Calculated properties

| crystal | case | functional | remark | nuclear quadrupole coupling constant C_Q of ¹⁷O [MHz] |
|---|---|---|---|---|
| amorphous InGaZnO$_4$ (a-InGaZnO$_4$) | O atom (bonded to 1 In and 2 Zn at 1.88 to 2.00 Å), defect-free, quenched sample 7 | LAK on r2SCAN geometries | such values missed their lab check; a learned potential made the glass | 4.59 |